{"compound": "m-HfO2", "system": "Nb-for-Hf substitution next to a Lu-for-Hf substitution (NbHf–LuHf), charge +1, spin 1/2, about C1 symmetry, nucleus: Hf with 7 O at 2.06 to 2.18 Å, 2.16 Å from the atom with the most spin", "method": "HSE06", "remark": "the isotropic part lacks core polarization", "isotropic ¹⁷⁷Hf hyperfine coupling a [MHz]": -16.8, "axial ¹⁷⁷Hf hyperfine coupling b (A∥ = a + 2b) [MHz]": -0.72}